First-principles data

Calculations on the reaction RuO4 → RuO3* + O* at a full inhibitor layer of butylphosphonic acid (bound by BuPO3H2 → PC4H10O3* + ½ H2; 5.7 per nm²), less one molecule per cell, on clean (0001) surface of ruthenium (1.57 nm² cell) with rev-vdW-DF2//r²SCAN+rVV10 (remark: not checked against measurements; other bonds change too; the reference layer relaxed to a lower form) yield an adsorbed-product state energy with respect to the isolated reactants of -3.95 eV.